First-principles data

With r²SCAN+rVV10, we obtain for a single Ru adatom on Mo(110) with Pb in a quarter of its top layer (remark: the added element's arrangement is assumed) a nearest-neighbor Mo distance at the saddle point of the minimum-barrier hop of 2.14 Å, a vertical distance above the clean surface's outermost atom at the saddle of the minimum-barrier hop of 1.15 Å, a Bader charge in the transition state (TS) of the easiest hop of -0.35 e and a Hirshfeld spin moment (absolute value) of the diffusing adatom at the top of the lowest hopping barrier of 0.00 Bohr magnetons.